Crystal & System & Functional & Remark & XPS chemical shift ΔE$_{b}$ of the Zn 2p level relative to its mean in the defect-free film [eV] \\
\hline
InGaZnO$_{4}$ in a low-density amorphous state at 4.75 g/cm³ & Zn atom (neighbours O at 1.94, 1.98, 1.99 and 2.44 Å; H at 1.78 Å; nearest metal Ga at 2.92 Å; 1.78 Å from the defect) at an O vacancy holding two H (charge 0; as two H on metals; the missing O was bonded to 2 In and 1 Zn; nearest metals In at 2.1 Å, In at 2.5 Å, Zn at 2.5 Å, Zn at 2.6 Å and Zn at 3.7 Å) & LAK ΔSCF on r2SCAN geometries & not checked against measurements; a learned potential made the glass & 0.46 \\